Formula & System & Functional & Remark & Effective coordination number around Pr & Mean bond distance of Pr to its bonded neighbours [Å] & Effective coordination number around Zr & Mean bond distance of Zr to its bonded neighbours [Å] & Effective coordination number around O & Mean bond distance of O to its bonded neighbours [Å] \\
\hline
polar orthorhombic (Pca21) ZrO2 with Pr on 12.5% of the cation sites and compensating vacancies on 3.12% of the O sites & stress-free, one quasi-random Zr28Pr4O62 cell & r²SCAN+rVV10 & the polar phase is strongly distorted & 7.3 & 2.401 & 6.5 & 2.145 & 3.3 & 2.161 \\